First-principles data

1. Cs4CdAs2 (space group R-3m, No. 166): DFT (PBEsol) (remark: doubtful) average electronic part of the relative permittivity 5.589, static refractive index n(0) averaged over directions 2.364